First-principles data

r2SCAN+rVV10 on rev-vdW-DF2 geometries predicts that an ordered monolayer of the amine C4H11N (R-NH2 → RNH2*, R = butyl) on bare Ti(0001) surface (remark: not checked against measurements; r2SCAN+rVV10's magnetism here may be an artefact; a small difference, which magnifies errors; at one density or more, without spin, though the layer may be magnetic) has a reaction energy per added molecule (on going from 3.85 to 4.49 per nm², negative if favourable) of -1.1 eV and a reaction energy per added molecule (on going from 4.49 to 5.39 per nm², negative if favourable) of -0.7 eV.